* Ir6Zr2B [P4/mmm, #123]: r²SCAN Zr 4d projected DOS at the Fermi level (states/eV per Zr atom) 0.082, Ir 5d projected DOS at the Fermi level (states/eV per Ir atom) 0.49, B 2p projected DOS at the Fermi level (states/eV per B atom) 0.043
* TaTiLaO6 [Pna2_1, #33]: r²SCAN CBM effective mass 2.20 m_e